Task: estimate the PBEsol result for lanthanum substituting for barium (LaBa) in cubic Ba2ZrPbO6 [Fm-3m, #225] (site fraction 1/8).
Answer: substitution energy E_sub 0.03 eV

Task: estimate the LDA result for an atomically thin sheet of rhombohedral Sb2Te3 [R-3m, #166] (2-layer-thick film).
Answer: cleavage energy 0.36 J/m2

Task: estimate the PBE result for ZnSiN2 [R3m] (remark: doubtful).
Answer: static εr 11.4

Q: What does r2SCAN give for a (100)-oriented surface of beta-ThNi2P2 (4.1 Å slab)?
A: The E_vac − EF is 4.01 eV.

Q: What does LDA give for arsenic substituting for selenium (AsSe) (next to 3 Mo) in trigonal MoWS2Se2 [P3m1, #156] (site fraction 1/8) (remark: doubtful: it includes the strain energy of another functional's geometry)?
A: The substitution energy E_sub is 1.35 eV.

Q: What does WC give for Na5LiCl4Br2 [C2] (remark: doubtful: it includes the strain energy of another functional's geometry)?
A: The formation energy per atom is -1.77 eV/atom.

Q: What does PBEsol give for Cl substituting for S (next to 3 Sc) in a sheet of Sc2Ge2S5 (1 in 20)?
A: The substitution energy E_sub is -0.09 eV.

Task: estimate the PBEsol result for Mn substituting for W (site 1 of 2) in W3MoSi8 [P2/m] (1 in 6).
Answer: a-axis length 4.490 Å, unit cell dimension b 4.502 Å, c-axis length 7.794 Å, average distance from the impurity site to the 10 nearest atoms 2.554 Å and relative variation of the volume per atom -1.556 %

Q: What does HSE06 give for a (11-20)-oriented surface of rhombohedral ScHgGaO4 [R3m, #160] (8.3 Å slab)?
A: The calculated band gap Eg is 2.88 eV.

Q: What does RPBE give for a (100)-oriented surface of PbFCl-type BaFI (13.8 Å slab)?
A: The ionization energy is 5.07 eV.

Q: What does WC give for a (110)-oriented surface of tetragonal BNbO4 [I4_1/amd, #141] (8.7 Å slab)?
A: The EA is 5.14 eV.

Task: estimate the HSE06 result for a (11-20)-oriented surface of trigonal Al2NP [P3m1, #156] (6.9 Å slab).
Answer: EA 3.39 eV

Task: estimate the AM05 result for orthorhombic YHfTi2 [Pmm2, #25].
Answer: DOS within ~0.4 eV of EF 1.272 states/eV per atom

Task: estimate the r2SCAN result for the (001) surface of MnP-type NiSi [Pnma] (5.5 Å film).
Answer: E_surf 2.03 J/m2

Q: What does PBEsol give for a (010)-oriented surface of orthorhombic ZrTa [Cmmm, #65] (9.5 Å slab) (remark: doubtful)?
A: The total DOS at the Fermi energy is 1.504 states/eV per atom.

Task: estimate the PBE result for fluorine substituting for oxygen (FO) (next to 3 Ca and 3 Sr) in trigonal Sr2CaO3 [P-3m1, #164] (-2.4% equibiaxial strain in (0001) ∥ cubic {111}, replacing 1 in every 12) (remark: doubtful).
Answer: total spin magnetic moment of the cell 0.433 μ_B and maximum local spin moment 0.020 μ_B

Q: What does PBEsol give for a neutral Mg vacancy (site 2 of 2) in Mg2CdHgTe4 [Pm] (32-atom cell, from the pure elements)?
A: The defect formation enthalpy ΔHf is 3.56 eV.

Task: estimate the LDA result for an atomically thin sheet of monoclinic In2TeSe [C2/m, #12] (1L nanosheet).
Answer: calculated band gap Eg 1.34 eV

Q: What does r2SCAN give for a (11-20)-oriented surface of rhombohedral Hf2CN [R-3m, #166] (6.4 Å slab)?
A: The E_surf is 3.43 J/m2.

Q: What does HSE06@PBE give for WMoTe4 [Cm]?
A: The calculated band gap Eg is 1.05 eV.

Task: estimate the MACE-MPA-0+D3(BJ) (machine-learned potential) result for a neutral tellurium monovacancy (VTe) (next to 3 Sb) in a sheet of Bi2Sb2Se3Te3 (20-atom simulation cell, with respect to the elemental phases).
Answer: defect formation enthalpy ΔHf 0.99 eV

Q: What does PBE give for bromine substituting for selenium (BrSe) in a sheet of GaSe (site fraction 1/18) (remark: doubtful)?
A: The E_vac − EF is 3.77 eV.

Task: estimate the PBE+D3 result for a neutral silver monovacancy (VAg) (site 2 of 3) in monoclinic Ag3Cu5O4 [P2/m, #10] (periodic cell with 24 atoms).
Answer: calculated widest gap in the density of states around EF 0.542 eV and calculated ε(lowest unoccupied) − ε(highest occupied) 0.000 eV

Q: What does r²SCAN+D3(BJ) give for Si substituting for I (site 1 of 2) in ZnI2O6 [P21] (12.5% Si)?
A: The total spin magnetic moment of the cell is 1 μ_B and the maximum local spin moment is 0.235 μ_B.

Task: estimate the PBEsol result for Na6AgAuO2 [Fm-3m].
Answer: crystal density 4.124 g cm⁻³, average nearest-neighbor distance ⟨dNN⟩ 2.475 Å, a-axis length 9.144 Å, average distance from Au to its 12 nearest neighbors 3.233 Å and average distance from Ag to its 12 nearest neighbors 3.233 Å

Task: estimate the PBE result for a (11-20)-oriented surface of rhombohedral Cd3HgSeTe3 [R3m, #160] (9.1 Å slab) (remark: doubtful: it includes the strain energy of another functional's geometry).
Answer: E_surf 0.21 J/m2

Task: estimate the PBE result for orthorhombic Ti2GaAl [Pmmm, #47] (in-plane biaxial strain of +1%, (001)-oriented, i.e. {100} in the tetragonal setting).
Answer: a-axis length 2.853 Å, unit cell dimension b 4.070 Å and c-axis length 5.569 Å

Task: estimate the PBEsol result for Cd2PbHg3S3Se3 [P31m] (remark: doubtful: it includes the strain energy of another functional's geometry).
Answer: formation energy per atom -0.33 eV/atom

Q: What does PBEsol give for a neutral tantalum monovacancy (VTa) (site 2 of 3) in trigonal HfTa2C3 [P-3m1, #164] (48-atom simulation cell, with respect to the elemental phases)?
A: The defect formation enthalpy ΔHf is 4.96 eV.

Task: estimate the PBE result for a (10-10)-oriented surface of hcp Tc [P6_3/mmc, #194] (11.8 Å slab).
Answer: E_vac − EF 4.45 eV
Experiment gives Tc (P63/mmc) a work function of 4.58 eV (polycrystal).

Task: estimate the PBE+D3(BJ) result for a neutral chlorine monovacancy (VCl) (site 4 of 4) in monoclinic HfTiCl8 [P2, #3] (periodic cell with 30 atoms).
Answer: mean outward NN displacement Δr around the defect 0.291 Å and maximum change in position of a host atom 0.322 Å

Q: What does GLLB-SC give for a (111)-oriented surface of cubic Tl2SnCl6 [Fm-3m, #225] (5.9 Å slab)?
A: The calculated smallest valence-to-conduction band gap at the same k-point is 4.974 eV.